Calculated properties

MoReS<sub>2</sub>Se<sub>2</sub> in Pm by LDA (VWN) => DOS near E<sub>F</sub> (about ±0.4 eV) 0.190 states/eV per atom
tetragonal Mo5Si3 in I4/mcm by r²SCAN => DOS near E<sub>F</sub> (about ±0.4 eV) 0.577 states/eV per atom
Mg<sub>5</sub>Co<sub>9</sub>As<sub>7</sub> in P-6 by PBE => DOS near E<sub>F</sub> (about ±0.4 eV) 0.729 states/eV per atom
ZrTa<sub>2</sub>C<sub>3</sub> in P2<sub>1</sub>/m, uniaxial strain ε = +0.5% along [001] by PBEsol => DOS near E<sub>F</sub> (about ±0.4 eV) 0.286 states/eV per atom, energy difference ΔE with respect to the unstrained lattice 0.397 meV per atom, uniaxial normal stress (compression negative) 2.228 GPa